Simulation summary

When a thin film exposing the (0001) face of Ru (thickness: approx. 9 Å) is calculated with DFT-r2SCAN, the calculated band gap Eg is 0.00 eV.
We ran DFT-PBE on a (010)-oriented surface of sinoite (Si2N2O) (film thickness 5.5 Å) and found that its calculated band gap Eg is 2.61 eV.
We ran DFT-PBEsol on IrNiGe2(010) (P2_1/m, No. 11) (film thickness 7.2 Å) and found that its calculated band gap Eg is 0.00 eV.
We ran HSE06@PBE on MgZnO2 (R-3m, No. 166) and found that its calculated band gap Eg is 4.46 eV. Experiment gives Mg0.5Zn0.5O (alloy) a band gap of 4.5 eV (film).
We ran WC on Ti3GaAl2 (P2/m, No. 10) and found that its calculated band gap Eg is 0.00 eV.
When Hg2SeS (P-4m2, No. 115) is calculated with r2SCAN+D3(BJ), the calculated band gap Eg is 0.00 eV.
We ran HSE06@PBE on a free-standing 2D crystal of InGaSe2 (C2/m, No. 12) (N = 2 layers) and found that its calculated band gap Eg is 1.72 eV.
When Y2Al5InN8 (R-3m) is calculated with PW91, the calculated band gap Eg is 0.87 eV.
When AgInAsI(11-20) (R3m, No. 160) (film thickness 8.6 Å) is calculated with DFT-HSE06, the calculated band gap Eg is 2.11 eV.
When Ir2ZnB2 (I4/mmm, No. 139) is calculated with DFT-PBE, the calculated band gap Eg is 0.00 eV.
We ran AM05 on Hf3C2N(010) (Immm, No. 71) (film thickness 4.6 Å) and found that its calculated band gap Eg is 0.00 eV.
When RhCo(11-20) (R-3m, No. 166) (film thickness 5.2 Å) is calculated with DFT-PBE, the calculated band gap Eg is 0.00 eV.